First-principles data

According to GGA-PBEsol, Nb2TaW3 (space group P2/m) has an average volume per atom of 16 Å^3/atom. According to MACE-MPA-0 (machine-learned potential), Hf2Se6Sn (space group Immm) has an average volume per atom of 24 Å^3/atom. According to PBE+D3(BJ), MgO2Sn (space group Cm) has a conduction-band effective mass of 0.45 mₑ. According to DFT-LDA, a freestanding sheet of CuGeO2 (using the CuSnO2 cell parameters) (remark: doubtful) has a workfunction of 5.5 eV.